Calculated properties

Calculations on an ordered monolayer of the phosphonic acid C6H2F5O3P (R-PO(OH)2 → RPO3H* + ½ H2, R = pentafluorophenyl) on pristine (111) facet of Ir (grafting density 2.62 molecules/nm², 1 per simulation cell) with r2SCAN+rVV10 on rev-vdW-DF2 geometries (remark: not checked against measurements) yield a work function of the uncoated surface of 5.63 eV.
With ωB97M-V//ωB97X-D3(BJ), we obtain for the reactant complex (RC) of the protolysis CoCl2(g) + H2O2(g) → Co(OOH)Cl(g) + HCl(g) (quartet spin state) (remark: not checked against measurements) an enthalpy at 298 K relative to the separated reactants of -72.4 kJ/mol.